Calculations on Bi2MgO6 (space group I4/m) with r²SCAN, with faces that a learned potential relaxed and DFT didn't yield a formation energy of a 5 nm nanoparticle from MLIP-relaxed slabs (no DFT relaxation) of -1.202 eV per atom.
Calculations on the calcium nitride CaN4 (space group I41/amd) (face: (0 0 1)) with r²SCAN+rVV10, with faces that a learned potential relaxed and DFT didn't yield a formation energy of a 5 nm nanoparticle from MLIP-relaxed slabs (no DFT relaxation) of -0.333 eV per atom.
Calculations on the strontium lanthanum antimonide SrLa3Sb2 (space group P4/nmm) with r²SCAN+rVV10, with faces that a learned potential relaxed and DFT didn't yield a formation energy of a 5 nm nanoparticle from MLIP-relaxed slabs (no DFT relaxation) of -0.871 eV per atom.
With r²SCAN, with faces that a learned potential relaxed and DFT didn't, we obtain for Fe4SiSb2 (space group I4/mcm) a formation energy of a 5 nm nanoparticle from MLIP-relaxed slabs (no DFT relaxation) of 0.229 eV per atom.
With PBEsol, with faces that a learned potential relaxed and DFT didn't, we obtain for In2S3 (space group Pbcn) a formation energy of a 5 nm nanoparticle from MLIP-relaxed slabs (no DFT relaxation) of -0.458 eV per atom.
Calculations on the thallium molybdenum telluride TlMo3Te3 (space group P63/m) with r²SCAN+rVV10, with faces that a learned potential relaxed and DFT didn't yield a formation energy of a 5 nm nanoparticle from MLIP-relaxed slabs (no DFT relaxation) of -0.242 eV per atom.
With r²SCAN+rVV10, with faces that a learned potential relaxed and DFT didn't, we obtain for the cesium platinum copper carbide CsPtCuC4 (space group Cmme) a formation energy of a 5 nm nanoparticle from MLIP-relaxed slabs (no DFT relaxation) of 0.087 eV per atom.
Calculations on CaRhO3 (space group Pnma) with r²SCAN, with faces that a learned potential relaxed and DFT didn't yield a formation energy of a 5 nm nanoparticle from MLIP-relaxed slabs (no DFT relaxation) of -1.781 eV per atom.
With PBEsol, with faces that a learned potential relaxed and DFT didn't, we obtain for the potassium beryllium fluoride K3BeF5 (space group I4/mcm) a formation energy of a 5 nm nanoparticle from MLIP-relaxed slabs (no DFT relaxation) of -2.946 eV per atom.
With r²SCAN+U, with faces that a learned potential relaxed and DFT didn't, we obtain for the yttrium copper oxide Y2Cu2O5 (space group Pna21) a formation energy of a 5 nm nanoparticle from MLIP-relaxed slabs (no DFT relaxation) of -2.410 eV per atom.
With r²SCAN, with faces that a learned potential relaxed and DFT didn't, we obtain for Al2TeO6 (space group P42/mnm) (face: (0 0 1)) a formation energy of a 5 nm nanoparticle from MLIP-relaxed slabs (no DFT relaxation) of -2.238 eV per atom.
Calculations on LiTiSi (space group P63/mmc) (face: (0 0 1)) with r²SCAN, with faces that a learned potential relaxed and DFT didn't yield a formation energy of a 5 nm nanoparticle from MLIP-relaxed slabs (no DFT relaxation) of -0.231 eV per atom.